Calculated properties

r²SCAN+rVV10 shifted to the HSE06 gap run on sphalerite-type CdSe finished: refractive index at long wavelengths = 2.49, electronic permittivity = 6.19, refractive index at 589 nm = 2.69, onset of direct absorption at 1 per μm = 1.55 eV, computed onset above band gap = 0.02 eV, onset of direct absorption at 10 per μm = 2.86 eV [measured: CdSe (wurtzite, P63mc): refractive index = 2.55 (at 860 nm), electronic permittivity = 6.1 (averaged)]
r²SCAN+U shifted to the HSE06 gap run on MgSnVF6 (#163) finished: refractive index at long wavelengths = 1.63, electronic permittivity = 2.65, refractive index at 589 nm = 1.66, birefringence at long wavelengths = 0.000, birefringence at 589 nm = 0.000, Abbe number = 27